Computed values

At the r2SCAN+rVV10 level, Y4BiS2 (space group Cmcm) shows a mean Bader charge (Y) of 1.45 e, a mean Bader charge (Bi) of -1.95 e and a mean Bader charge (S) of -1.85 e.
At the r2SCAN meta-GGA level, Sc2NiIr (space group P4/mmm) shows a states at the Fermi level of 0.52 per eV per atom.